{"formula": "TiW3", "sg": "Fm-3m", "case": "isolated Sn impurity", "xc": "DFT (r2SCAN)", "remark": "it replaces W", "solution enthalpy at the solid solubility limit [eV]": 1.55, "change in volume on solute incorporation [Å³ per solute atom]": 4.7}
{"formula": "NdCo12B6(10-11) slab", "sg": "R-3m", "case": "terminated by 2 Co over Co and, on the other side, terminated by Nd over 2 Co", "xc": "DFT (r2SCAN)", "average surface energy of the two slab faces [J/m^2]": 2.52, "average tensile surface stress (τ_11 + τ_22)/2 [N/m]": 1.6}
{"formula": "Cs2RbGe2Br7", "sg": "C2/m", "case": "V_{Br}, site 2b at 0 0.5 0", "xc": "r2SCAN+rVV10 with HSE06 band edges", "remark": "further charges may be stable", "(0/+) thermodynamic transition level above the valence band edge [eV]": 1.04, "donor ionization energy (0/+) [eV]": 0.72, "acceptor ionization energy (-/0) [eV]": 1.06, "(-/0) thermodynamic transition level below the conduction band edge [eV]": 0.70}
{"formula": "Al7BN8", "sg": "Cm", "case": "Be_{B}", "xc": "DD-RSH-CAM", "remark": "further charges may be stable", "acceptor ionization energy (-/0) [eV]": 1.54, "(-/0) thermodynamic transition level below the conduction band edge [eV]": 4.43}
{"formula": "La2Ni2SbAs(10-12) slab", "sg": "P-6m2", "case": "terminated by NiAs over La", "xc": "DFT (r2SCAN)", "work function φ [eV]": 3.35}
{"formula": "NiRh3Ga2(11-20) slab", "sg": "P-3m1", "case": "terminated by NiRh3Ga2 over NiRh3Ga2", "xc": "DFT (r2SCAN)", "E_surf [J/m^2]": 1.88}
{"formula": "Re6Se7I4", "sg": "R3c", "xc": "r2SCAN+rVV10", "shortest Re–Se bond length [Å]": 2.49, "shortest Re–I bond length [Å]": 2.78}
{"formula": "Mg6TiO8", "sg": "Fm-3m", "case": "H_{i}, in the growth that favours it most", "xc": "r2SCAN with HSE06 band edges", "defect formation energy with E_F halfway between the VBM and CBM [eV]": 0.42}
{"formula": "CuZnGaSe3", "sg": "Cm", "case": "Mg_{Cu}", "xc": "hybrid DFT (HSE06)", "(0/+) thermodynamic transition level above the valence band edge [eV]": 1.18, "donor ionization energy (0/+) [eV]": 0.01}
{"formula": "half-Heusler TaCoSn", "sg": "F-43m", "case": "(311) surface, ending in Co over Ta, from the bulk band edges", "xc": "hybrid DFT (HSE06)", "valence band maximum below the vacuum level [eV]": 4.57}
{"formula": "RbCaBr3", "sg": "Pnma", "case": "(100) surface, ending in 2 Br over Rb, from the bulk band edges", "xc": "hybrid DFT (HSE06)", "valence band maximum below the vacuum level [eV]": 8.13}
{"formula": "K3BAs2", "sg": "C2/c", "case": "Si_{B}", "xc": "r2SCAN+rVV10 with HSE06 band edges", "number of unpaired spins in charge state +1": 0.00, "number of unpaired spins in charge state 0": 1, "number of unpaired spins in charge state -1": 0.00}